DFT results

Within r2SCAN, a vacancy of O next to interstitial H in wurtzite ZnO (P63mc) (net spin 1 μB at charge +2 and 0 μB at charge +1, in a metastable form at charge +1) (remark: one charge is never the lowest (negative U); the pair isn't bound at some charges; one charge would lose its carrier to a band; this method missed its lab check) is found to have a transition level above valence band (+2/+1) of -0.07 eV and a transition level below conduction band (+2/+1) of 1.33 eV.
Within r2SCAN, an O atom (bonded to 4 In; 3.94 Å from the defect) at an O vacancy (charge 0; the missing O was bonded to 3 In and 1 Zn; nearest metals In at 1.8 Å, Zn at 1.8 Å, In at 2.5 Å, In at 3.1 Å and Zn at 3.6 Å) in amorphous In-Ga-Zn oxide (In:Ga:Zn = 4:2:3) (remark: not checked against measurements; a learned potential made the glass; with the core hole its sign may differ) is found to have an initial-state O 1s binding-energy shift (relative to its element's mean in the defect-free film) of 0.47 eV and an initial-state O 1s binding-energy shift (relative to the same atom without the defect) of -0.12 eV.
Within r2SCAN, Si on C's site near the interface of SiO2 on the polar faces of 4H-SiC (3.0 Å into the 4H-SiC from interface 2, the C face, (000-1), of 4H-SiC against SiO2, at a site bonded to 4 Si) (remark: one site in one model; one charge is only metastable; includes a wider rearrangement of the stack; the same calculation in HSE06 missed its lab check) is found to have a transition level above valence band of 4H-SiC (+2/+1) of -0.57 eV.
Within r2SCAN, a Zn atom (bonded to 4 O; 2.89 Å from the defect) at an O vacancy holding one H (charge -1; as H on metal; the missing O was bonded to 1 Ga and 2 Zn; nearest metals Zn at 1.9 Å, Ga at 2.0 Å, Zn at 2.1 Å, Ga at 2.6 Å and Zn at 2.9 Å) in amorphous InGaZnO₄ (a-InGaZnO₄) (remark: such values missed their lab check; a learned potential made the glass; metals trap two of the electrons, and in HSE06 such forms are almost never as stable as charge +1; includes a lasting rearrangement of the glass) is found to have a quadrupole coupling C_Q of ⁶⁷Zn of -12.4 MHz and a field-gradient asymmetry η of 0.30.
Within HSE06, w-Al₀.₇₅Sc₀.₂₅N with 4.17% P on the anion sublattice (relaxed lattice parameters and positions (zero stress), one Al₃₆Sc₁₂P₂N₄₆ SQS, no configurational averaging) (remark: the same calculation in r2SCAN+rVV10 missed its lab check) is found to have an optical permittivity perpendicular to c of 4.82 and an optical permittivity along c of 5.04.
Within rev-vdW-DF2, the band of the bend of SiH bonded to three Si (6 modes per cell) at the reacting site after the step Si-H* + SiCl4 → Si-SiCl3* + HCl on H/Si(100)-(2×1) at 1 ML coverage (one H on each dimerized Si) (in-plane cell area of 1.2 nm²) (remark: not checked against measurements; the product may have lower forms) is found to have an infrared intensity (per cell, field normal to the surface) of 0.4 km/mol.
the 8-formula-unit anatase TiO₂ cell containing 2 Al_Ti and 1 oxygen vacancy (V_O) (lowest arrangement found, (101) film at 0% biaxial strain, space group P-1, the ideal anatase cell's axes, single domain at 0 K and fixed strain) was studied in r2SCAN+rVV10 with PBEsol's Born charges and ε∞ (remark: this method missed its lab check; the anatase cell is partly reconstructed; for one orientation of the dopants), where its lowest principal static permittivity equals 14.2, its middle principal static permittivity equals 18.6 and its highest principal static permittivity equals 22.5.
An ordered monolayer of the phosphonic acid C2H7O3P (R-PO(OH)2 → RPO3H* + ½ H2, R = ethyl) on adsorbate-free Co(0001) surface (1-molecule cell, 3.17 molecules/nm²) was studied in optB88-vdW on rev-vdW-DF2 geometries (remark: not checked against measurements; noisy by about 0.05 eV), where its work function of the uncoated surface equals 5.24 eV.
Within PBEsol ΔSCF on r2SCAN+rVV10 geometries, a C atom (bonded to H, C and N; 1.1 Å below the adsorbate-free surface's top heavy atom) of intact adsorbed imidazole on OH-terminated amorphous HfO₂ (6.7 OH nm⁻²) (adsorbate coverage of 0.84 per nm²) (remark: not checked against measurements; one small patch, and a learned potential made the glass) is found to have a core-level C 1s binding-energy shift (relative to C bonded to H, C and N in gaseous imidazole, 1.37 and 1.37 Å from its heavy neighbours) of -0.80 eV.
the polar Pca2₁ phase of ZrO₂ with 3.12 cat.% Ba and compensating vacancies on 1.56% of O sites ((111)-oriented film at -1% epitaxial strain, biaxial, one Zr₃₁BaO₆₃ special quasirandom structure, uniform switching through the Pbcm phase, oxygen ions passing through the cation planes) was studied in r2SCAN (remark: not checked against measurements), where its switching barrier equals 130.1 meV per formula unit, its energy of the reversed state relative to the start, with the dopants left in place equals -2.2 meV per formula unit and its spontaneous polarization (half the charge switched along c) equals 63.4 μC/cm².
Within r2SCAN ΔSCF on r2SCAN+rVV10 geometries, a C atom (bonded to O and Ru, and to 2 Mo of the surface) of intact adsorbed RuCpEt(CO)2 on Mo(110), with half a layer of O in threefold hollows (2×1) (coverage 0.89 per nm²) (remark: not checked against measurements) is found to have a core-level C 1s binding-energy shift (relative to C bonded to O and Ru in gaseous RuCpEt(CO)2, after adding the adsorbate-free surface's work function) of -2.16 eV, an initial-state part of the C 1s shift (relative to C bonded to O and Ru in gaseous RuCpEt(CO)2, after adding the adsorbate-free surface's work function) of 0.97 eV and a final-state (screening) part of the C 1s shift (relative to C bonded to O and Ru in gaseous RuCpEt(CO)2, after adding the adsorbate-free surface's work function) of -3.13 eV.
Within rev-vdW-DF2, SiHCl3 adsorbed on Rh(111) (remark: some starts fell apart, so it may be short-lived) is found to have a shortest bond from adsorbate Cl to surface Rh of 2.77 Å, a longest Cl-Si bond length within the adsorbate of 2.06 Å and a Si-H bond length within the adsorbate of 1.48 Å.
N_O in amorphous In-Ga-Zn-O (In:Ga:Zn = 3:2:1) (at an O site with original bond lengths of 1.85 and 1.88 Å (Ga–O) and 2.20 Å (In–O)) was studied in HISS (remark: a learned potential made the glass; not checked against measurements, and a related check on crystals missed; one site in one model), where its transition level below conduction band (+1/-1) equals 1.07 eV and its transition level above valence band (+1/-1) equals 2.30 eV.
Within ωB97M-V//ωB97X-D3(BJ), the gas-phase dissociation RuOCl4⁻ → RuOCl3 + Cl⁻ (remark: not checked against measurements) is found to have a dissociation energy at 0 K of 2.52 eV.
an extra La atom in hydrogenated amorphous silicon nitride (SiN:H) with 20% H (Fermi level at mid-gap) was studied in HSE06 on r2SCAN geometries (remark: not checked against measurements; the glass is a bond-switching model; the guest binds to a flaw of the glass in some cells), where its most stable charge state equals 1 e.
Within PBEsol, (Ca, Ta)-codoped w-GaN with Ca on 4.17% and Ta on 2.08% of cation sites (relaxed lattice parameters and positions (zero stress), one Ga₄₅Ca₂TaN₄₈ SQS, no configurational averaging) (remark: the same calculation in r2SCAN+rVV10 missed its lab check) is found to have an optical permittivity perpendicular to c of 6.00 and an optical permittivity along c of 6.20.
cyclo[C(CHCH)CHCHCHCHCH]* + O* → cyclo[C(CHC)CHCHCHCHCH]* + OH* on Ru(0001) was studied in RPBE//rev-vdW-DF2 (remark: not checked against measurements), where its reaction energy (each species adsorbed separately) equals 0.44 eV.
Within RPBE//rev-vdW-DF2, *SiFCH₃ → *SiCH₃ + *F over W(110) is found to have an activation barrier from the adsorbed reactant of 0.05 eV.
Within HISS + one-dimensional multiphonon theory with HSE06 coupling, a Ni(Si) center in beta-SiC (net magnetization 1 μB (q = +1), 2 μB (q = 0)) (remark: from an extrapolated curve; such values missed their lab check badly, and real capture can be far faster) is found to have a direct multiphonon capture cross-section at 300 K (hole capture at charge 0) of 4.2e-16 cm².
Within ωB97M-V//r2SCAN+rVV10, BF₃ on amorphous Al₂O₃ bearing 7.2 nm⁻² F (intact molecule, surface coverage 0.90 nm^-2) (remark: not checked against measurements; one small patch, and a learned potential made the glass; the surface is metastable, as it has a lower form; a bond of the surface opens) is found to have an adsorption energy (negative if bound) of -1.41 eV.
The reaction RuCp2 → C10H9Ru* + H* (by C-H scission, with the H going to the surface's N; RuCp2 = bis(cyclopentadienyl)ruthenium) at a full inhibitor layer of acetylacetone (enol) (bound by Hacac → C5H7O2* + ½ H2; 3.4 per nm²) on clean TiN(100) (A = 1.78 nm² per cell) was studied in rev-vdW-DF2//r2SCAN+rVV10 (remark: not checked against measurements; from a constrained structure, not a true saddle), where its transition-state energy (relative to the separated reactants) equals 5.21 eV, its activation barrier (from the adsorbed state) equals 5.72 eV and its shift of the transition-state energy by the inhibitor (inhibited less uninhibited surface, each at its best site) equals 4.79 eV.
the electron-attachment-induced fragmentation of vapor-phase MoH₂Cl₃ into MoHCl₃⁻ and neutral H was studied in r2SCAN-D4//ωB97X-D3(BJ) (remark: not checked against measurements), where its thermochemical threshold energy at 0 K equals -0.39 eV.
Within ωB97M-V//ωB97X-D3(BJ), the gas-phase dissociation SiCl3(OiPr)⁺ → SiCl3 + OiPr⁺ (rearranged) (remark: not checked against measurements) is found to have a dissociation energy at 0 K of 0.61 eV.
Within r2SCAN + spin-orbit coupling + Boltzmann transport with a constant mean free path, Pd₇P₃ (No. 148) (r2SCAN lattice parameters and atomic positions) (remark: not checked against measurements) is found to have a transverse orbital magnetoresistance Δρ/ρ (averaged over three axes, with field times mean free path at 100 T nm) of 2.7 %, a transverse orbital magnetoresistance Δρ/ρ (averaged over three axes, with field times mean free path at 1000 T nm) of 66 %, a longitudinal orbital magnetoresistance Δρ/ρ (averaged over three axes, with field times mean free path at 100 T nm) of 1.5 % and a longitudinal orbital magnetoresistance Δρ/ρ (averaged over three axes, with field times mean free path at 1000 T nm) of 29 %.
CaZrO₃ crystallized in a perovskite lattice ((001) film at +3% biaxial strain, space group Cc, pseudocubic axes a ≤ b, single domain at 0 K and fixed strain) was studied in r2SCAN+rVV10 with PBEsol's Born charges and ε∞ (remark: not checked against measurements; r2SCAN+rVV10 missed a lab check of how strain shifts anatase's soft mode), where its polarization induced by 1 MV/cm (normal to the film, in the softer sense) equals 1.79 μC/cm² and its energy density stored at 1 MV/cm (normal to the film, in the softer sense) equals 0.89 J/cm³.
Within CCSD(T)//ωB97X-D3(BJ), the gas-phase dissociative ionization e⁻ + PdO(OH) → Pd(OH)⁺ + O + 2 e⁻ (remark: not checked against measurements) is found to have a thermochemical threshold energy at 0 K of 11.85 eV.
The etch step (*O)2SiF2 + CF2(g) → (*O)SiF2-CF2-*O (CF2 inserting into the Si-O back bond) on α-quartz SiO₂(0001) surface with 9.7 F atoms/nm² (simulation cell of 1.44 nm²) was studied in transition-state theory on r2SCAN+rVV10 (remark: this method missed its lab check on barriers), where its log10 of the rate of crossing the barrier in s⁻¹ (from the gas at 1 Torr, per free site, 25 °C) equals -8.4, its log10 of the rate of crossing the barrier in s⁻¹ (from the gas at 1 Torr, per free site, 250 °C) equals -4.6, its log10 of the rate of crossing the barrier in s⁻¹ (from the gas at 1 Torr, per free site, 600 °C) equals -2.4, its log10 of the rate constant of crossing the barrier in s⁻¹ (from the adsorbed state, 25 °C) equals -1.6 and its log10 of the rate constant of crossing the barrier in s⁻¹ (from the adsorbed state, 250 °C) equals 3.6.
Within ωB97M-V//ωB97X-D3(BJ), the gas-phase dissociation WCl5(SMe2)⁺ → WCl5 + Me2S⁺ (remark: not checked against measurements; far from the other functionals) is found to have a dissociation energy at 0 K of 1.34 eV.
gas-phase PtCl₂⁺ production via e⁻ + PtCl₂(CO) → PtCl₂⁺ + CO + 2e⁻ was studied in CCSD(T)//ωB97X-D3(BJ) (remark: not checked against measurements), where its thermochemical threshold energy at 0 K equals 12.19 eV.
3.0×10²¹ cm⁻³ Te-doped SiC (polytype 4H, P63mc, C-site dopant fraction 6.25%) (periodic supercell, dopant charge state q = 0, h site next to 4 Si, undoped r2SCAN cell parameters, site point group 3m, SOC not included) was studied in HSE06 on r2SCAN geometries (remark: not checked against measurements; another form is close in energy, and other methods may prefer it; the conduction band edge is ill-defined), where its shift on doping of the lowest level into which the conduction band edge splits equals -0.488 eV, its spectral weight of the lowest level into which the conduction band edge splits equals 16 %, its shift on doping of the second-lowest level into which the conduction band edge splits equals -0.099 eV, its spectral weight of the second-lowest level into which the conduction band edge splits equals 36 %, its shift on doping of the third-lowest level into which the conduction band edge splits equals 0.248 eV and its spectral weight of the third-lowest level into which the conduction band edge splits equals 28 %.
Within optB88-vdW//PBE0-D3(BJ), the gas-phase reaction CHCCHCHCCH → CHCCHCHCC + H (remark: not checked against measurements) is found to have a reaction enthalpy at 298 K of 511.1 kJ/mol.
the aqueous conversion of [Ce(SO4)2(H2O)6]⁻ (tricapped trigonal prismatic, doublet, ligand bound by 3 sulfuryl O) to [Ce(SO4)2(H2O)5]⁻ (capped square antiprismatic, doublet, ligand bound by 4 sulfuryl O) (balanced by liquid water; ligand, in any protonation state: sulfate) was studied in LC-ωPBE-D3(BJ)/SMD//B3LYP-D4 with no outer waters (remark: not checked against measurements), where its standard Gibbs energy change at 25 °C equals -9.1 kJ/mol.